First-principles data

[r²SCAN] tetragonal Ge2MgSc2 in P4/mbm, No. 127, neutral Ge vacancy (VGe), 30 atoms per supercell: mean outward displacement of first-shell atoms from the defect site = 0.016 Å, greatest distance moved by any host atom = 0.168 Å
[r2SCAN+rVV10] Sn2PtS2Se4 in P3m1, neutral S-on-Se antisite (site 3 of 4), 63-atom cell: mean outward displacement of first-shell atoms from the defect site = -0.024 Å, greatest distance moved by any host atom = 0.036 Å
[HSE06] SrCO3 in Imm2, neutral O vacancy (3-fold site), 30-atom cell: mean outward displacement of first-shell atoms from the defect site = -0.206 Å, greatest distance moved by any host atom = 0.206 Å
[r²SCAN] monoclinic CdCs4Pb2Zn in C2/m, No. 12, neutral Zn vacancy (VZn), 32 atoms per supercell: mean outward displacement of first-shell atoms from the defect site = -0.938 Å, greatest distance moved by any host atom = 0.938 Å
[r²SCAN] monoclinic As2In7P4Sb in Cm, No. 8, neutral In antisite on the P site (InP) (site 4 of 4), 42 atoms per supercell: mean outward displacement of first-shell atoms from the defect site = 0.162 Å, greatest distance moved by any host atom = 0.170 Å
[r²SCAN] tetragonal Al2LaPd2 in P4/nmm, No. 129, neutral La antisite on the Al site (LaAl) (4-fold site), 30 atoms per supercell: mean outward displacement of first-shell atoms from the defect site = 0.202 Å, greatest distance moved by any host atom = 0.222 Å
[r²SCAN] CoAl2 in P4/mmm, neutral Al vacancy, 24-atom cell: mean outward displacement of first-shell atoms from the defect site = -0.049 Å, greatest distance moved by any host atom = 0.161 Å
[PBEsol] orthorhombic CsH2Rb in Cmmm, No. 65, neutral Rb vacancy (VRb), +1.2% biaxial strain in the (110) plane, 32-atom supercell: mean outward displacement of first-shell atoms from the defect site = 0.156 Å, greatest distance moved by any host atom = 0.365 Å
[r²SCAN] cubic Hf3NZr in Pm-3m, No. 221, neutral Zr vacancy (VZr), 35 atoms per supercell: mean outward displacement of first-shell atoms from the defect site = 0.032 Å, greatest distance moved by any host atom = 0.061 Å
[r2SCAN+rVV10] monoclinic PdPtS4 in P21/c, No. 14, neutral Pt antisite on the Pd site (PtPd), 24 atoms per supercell: mean outward displacement of first-shell atoms from the defect site = -0.014 Å, greatest distance moved by any host atom = 0.023 Å
[r²SCAN] orthorhombic Ba5Ca in Amm2, No. 38, neutral Ca antisite on the Ba site (CaBa) (site 1 of 5), 36 atoms per supercell: mean outward displacement of first-shell atoms from the defect site = -0.073 Å, greatest distance moved by any host atom = 0.089 Å
[r²SCAN] orthorhombic Se2SnZn in Pmmn, No. 59, neutral Zn vacancy (VZn), 32 atoms per supercell: mean outward displacement of first-shell atoms from the defect site = 0.101 Å, greatest distance moved by any host atom = 0.362 Å